compound & case & functional & remark & result \\
\hline
an adlayer of NH on Al/Cu-terminated θ-CuAl2(101) & 1.41 nm² cell & optB88-vdW//rev-vdW-DF2 & not checked against measurements & ΔEf per adsorbate at 0.7 nm^-2 vs. NH₃(g) and H₂(g), mean -0.80 eV; ΔEf per adsorbate at 4.3 nm^-2 vs. NH₃(g) and H₂(g), mean -1.04 eV; ΔEf per adsorbate at 6.4 nm^-2 vs. NH₃(g) and H₂(g), mean -0.96 eV; ΔEf per adsorbate at 8.5 nm^-2 vs. NH₃(g) and H₂(g), mean -0.90 eV \\
adlayer of iPr-amd on Al/Cu-terminated η2-CuAl(001) (axes b < c < a) & 1.48 nm² cell, iPr-amd: N,N'-diisopropylacetamidinate & rev-vdW-DF2 & not checked against measurements; at best metastable in rev-vdW-DF2; may be far too high, as forms that rebuild the surface were set aside & adsorbate formation energy, averaged over all adsorbates at 2.7/nm², with respect to CH₄(g), NH₃(g) and H₂(g) 6.53 eV \\